Calculated properties

β-calcium, at the r2SCAN equilibrium geometry by HSE06 (remark: the lattice has imaginary phonons at 295 K in one or more functionals) => specific Sharvin conductance, (001) plane 0.730 ×10¹⁵ S/m², specific Sharvin conductance, (110) plane 0.721 ×10¹⁵ S/m², specific Sharvin conductance, (111) plane 0.704 ×10¹⁵ S/m²
amorphous multicomponent oxide with In, Ga and Zn cations in a mole ratio of 5:1:6, O atom (neighbours Zn at 1.93 Å (which has 5 O), In at 2.16 Å (6 O), In at 2.22 Å (6 O), In at 2.41 Å (6 O)), quenched structure 4, no defects, broadening of 1 eV, energy axis shifted so the ZnO peak matches experiment by r2SCAN with half a core hole (remark: not checked against measurements; a learned potential made the glass) => peak absorption cross section at the oxygen K edge (1st peak out of 3) 1.11 Mb, peak absorption cross section at the oxygen K edge (2nd peak out of 3) 1.08 Mb, photoabsorption cross-section σ at the 3rd of 3 O K-edge peaks 0.40 Mb
the gas-phase dissociative ionization e⁻ + TiH2F2 → TiHF2⁺ + H + 2 e⁻ by r2SCAN-D4//ωB97X-D3(BJ) (remark: not checked against measurements) => thermodynamic energy threshold E_thr at 0 K 11.25 eV
AlH2(acac) adsorbed on Al-terminated RuAl(100), acac: acetylacetonate by detailed balance with unit sticking on RPBE//rev-vdW-DF2 (remark: the same calculation in rev-vdW-DF2 missed its lab check on binding energies) => log₁₀ of the desorption rate coefficient in s⁻¹ at 200 °C 5.5, log₁₀ of the desorption rate coefficient in s⁻¹ at 300 °C 8.1, log₁₀ of the desorption rate coefficient in s⁻¹ at 400 °C 10.0
pristine W(110), diethyl disulfide adsorbed, A = 1.13 nm² per cell by transition-state theory on optB88-vdW//r2SCAN+rVV10 (remark: not checked against measurements; a lower, reacted state exists) => Arrhenius activation energy Ea,des for desorption of the intact molecule, T = 250 °C 2.09 eV, 150 °C rate constant for desorption as the intact molecule, as log10(k/s⁻¹) -7.2, 250 °C rate constant for desorption as the intact molecule, as log10(k/s⁻¹) -2.4, 350 °C rate constant for desorption as the intact molecule, as log10(k/s⁻¹) 0.8, 450 °C rate constant for desorption as the intact molecule, as log10(k/s⁻¹) 3.1
gaseous TiCpF3, name: (cyclopentadienyl)trifluorotitanium by ωB97M-V//ωB97X-D3(BJ) => Ti 3d weight in the excess-electron MO of the relaxed anion 76 %, F 2p weight in the excess-electron MO of the relaxed anion 11 %, contribution from outside the free atoms' occupied shells to the extra electron's orbital in the optimised anion 9 %, r_rms of the extra electron's orbital in the relaxed anion 1.2 Å
an adlayer of atomic Al on Co(0001), 0.85 nm² cell by optB88-vdW//rev-vdW-DF2 (remark: not checked against measurements; lies above a mixture of thinner and denser layers in rev-vdW-DF2) => average formation energy per adsorbed species at 4.7 per square nanometre, referred to solid aluminum -0.59 eV, average formation energy per adsorbed species at 7.1 per square nanometre, referred to solid aluminum -0.72 eV, average formation energy per adsorbed species at 16.5 per square nanometre, referred to solid aluminum -0.51 eV
a-Ga-Zn-O (cation ratio Ga:Zn = 1:5), O atom (bonded to 1 Ga and 2 Zn; 3.18 Å from the defect) at an O vacancy holding one H (charge +1; as H on metal; the missing O was bonded to 1 Ga and 3 Zn; nearest metals Zn at 1.5 Å, Zn at 2.1 Å, Zn at 2.1 Å, Ga at 2.4 Å and Zn at 3.4 Å) by r2SCAN (remark: such values missed their lab check; a learned potential made the glass) => C_Q (e²qQ/h) of ¹⁷O 5.56 MHz, EFG tensor asymmetry 0.36
F monomer on monolayer MoS2 by HSE06+D3(BJ)//r2SCAN+rVV10 (remark: not checked against measurements) => E_ads (vs. isolated atom, negative = bound) -1.128 eV
oxygen interstitial in a-InGaZnO4, peroxide site, bond lengths at q = 0: O(1)–Ga 1.91 Å, O(1)–Ga 2.08 Å, O(2)–Zn 2.00 Å, O(2)–In 2.17 Å by r2SCAN (remark: a learned potential made the glass; not checked against measurements, and a related check on crystals missed; a single hole may be bound too weakly; one site in one model; includes a lasting rearrangement of the glass; a lower form of another sort isn't counted) => effective correlation energy U_eff -0.81 eV
Si(100)-(2×1) with the dangling bond of every dimer atom saturated by one Cl, surface Cl atom (bonded to Si; level with the surface's top heavy atom; one of 8 alike) by PBEsol ΔSCF on r2SCAN+rVV10 geometries => Cl 2p3/2 binding energy (referenced to the vacuum level, calibrated to one measured line) 204.49 eV
nitrogen-decorated oxygen vacancy close to the a-Al2O3/bixbyite-In2O3(001) interface, distance from interface 1 into the amorphous Al2O3: 0.1 Å by HSE06 (remark: one site in one model) => net spin polarization N↑ − N↓ in charge state +3 0.00 μB, N–O bond length, the shortest bond of the N atom, in charge state +3 1.201 Å, IAO partial charge on N (charge state +3) -0.09 e